Simulation summary

Formula; Symmetry; System; Functional; Remark; Result
K2Cu2SiC3; I4mm; -; MS2; -; calculated band gap 1.10 eV
Pb5Sn2Se7; Immm; neutral Sn_Se (site 4 of 4), 28-atom supercell, referenced to the pure elements; PBEsol; -; formation energy 2.43 eV
Sc5SnTe5; C2/m; -; r2SCAN; -; formation energy -1.30 eV per atom
ZrTiZnGa; I-4m2; (100) surface, 4.1 Å film; r2SCAN; -; density of states within about 0.2 eV of the Fermi level 1.817 states/eV per atom
MgScAu2; Fm-3m; (110) surface, t_film = 7.0 Å; HSE12s; -; work function 3.76 eV
Zr3PtN; Cmcm; (110) surface, t_film = 9.6 Å; HSE06; doubtful: it includes the strain energy of another functional's geometry; surface energy 2.10 J/m²
RbRuCl6; R-3m; F_Cl, 1 out of 24; HSE06; -; "calculated widest gap near the Fermi level 1.801 eV; calculated gap between filled and empty levels 1.801 eV; net spin moment of the cell 0.000 μB; largest spin moment on one atom 2.042 μB"
Rb2KTlBr4; P2/m; neutral V_Br (next to 2 K, 3 Rb and 1 Tl), 32 atoms per supercell; r2SCAN+rVV10; -; "net spin moment of the cell 1 μB; largest spin moment on one atom 0.200 μB"
Rb2Sn2O3; R-3m; neutral V_Sn, 28 atoms per supercell; PBEsol; doubtful: the moment doesn't fit the electron count, so bands are partly filled on this k-mesh; "net spin moment of the cell 0.601 μB; largest spin moment on one atom 0.042 μB"
Hf4GePN2; P-6m2; (11-20) surface, 6.6 Å film; v2-sregTM; -; density of states within about 0.2 eV of the Fermi level 0.547 states/eV per atom
MgSc2Al9; P4/mmm; neutral Mg-on-Sc antisite, 48-atom cell; LDA; -; density of states within about 0.4 eV of the Fermi level 0.378 states/eV per atom
Co2NiAu6Ga6; R3; -; vdW-DF-cx; doubtful: it includes the strain energy of another functional's geometry; formation energy -0.03 eV per atom
Ca3Pt7Al2; C2/m; -; BLYP; -; density of states within about 0.4 eV of the Fermi level 0.420 states/eV per atom
Zn2ZrF8; C2/m; -; HSE06; -; "lattice constant a 9.485 Å; lattice constant b 7.025 Å; lattice constant c 4.315 Å; density 4.325 g/cm³; mean distance to the nearest neighbour 1.999 Å; β of the conventional cell 92.85 °"
Mg2CoAl3; P63/mmc; neutral V_Mg, 36-atom supercell, referenced to the pure elements; LDA; doubtful: it includes the strain energy of another functional's geometry; formation energy 1.85 eV
ordered ScSe0.75S0.25; Cmmm; neutral V_Se (site 2 of 2), 32 atoms per supercell; r2SCAN; -; density of states within about 0.4 eV of the Fermi level 0.562 states/eV per atom